Formula	Symmetry	System	Theory	Remark	Result
Sr₂BiI	R3̄m	-	vdW-DF-cx	-	mean electron mass 0.16 electron masses
Sc₂CuSn	P4/mmm	-	GGA-PBEsol	-	lowest optical phonon at the zone centre (negative if imaginary) 101.1 cm⁻¹
K₃ScCl₆	R3̄	uniaxial ε_[0001] = +2.4%, ε⊥ = 0	revTPSS	-	calculated smallest direct gap 4.474 eV
SrCu	R3̄m	uniaxial [0001] strain of -3%	HSE06 hybrid DFT	-	volume 32 Å³ per atom
BaCaAg2As2	P-3m1	+2% biaxial strain in the (11-20) plane	revPBE0+SOC	-	calculated band gap 0.9 eV
Cd₃AsClI₂	Pm	-	GGA-PBEsol	-	energy of formation -0.6 eV per atom
AuS₂	Pa3̄	-	DFT-LDA	-	density of states within about 0.4 eV of the Fermi level 0.426 states/eV per atom
Al3Ga5C2O8	P1	-	GGA-PBEsol	-	mean electronic relative permittivity 3.785; long-wavelength refractive index (mean over directions) 1.946
ordered Ge₀.₃₇₅Si₀.₆₂₅	R3m	-	MACE-MPA-0 (machine-learned potential)	-	volume 21 Å³ per atom
Hf2RuPd	P4/mmm	-	HSE06 hybrid DFT	doubtful: it includes the strain energy of another functional's geometry	energy of formation -0.8 eV per atom
ZrTiV2N2	Pm	-	GGA-PBEsol	-	resistivity at 300 K 62 μΩ cm
MgBiSbF8	Cm	-	HSE06+BSE	-	binding energy of the lowest direct exciton 1.219 eV; energy of the lowest bright exciton 4.825 eV; refractive index at 589 nm with excitons 1.819
ScBiO₄	C2/c	-	mBEEF	-	mean electron mass 0.41 electron masses
ordered Sn₀.₁₂₅Si₀.₈₇₅C	P4̄m2	-	GGA-PBEsol	doubtful	static permittivity 11
ordered Ba₂Si₀.₅Ge₀.₅O₂Se₂	Pm	-	GGA-PBEsol	-	lowest optical phonon at the zone centre (negative if imaginary) 45.98 cm⁻¹; mean electronic relative permittivity 4.990; long-wavelength refractive index (mean over directions) 2.234
Pb₄CdTe₅	I4/mmm	-	DSH	-	calculated band gap 0.6 eV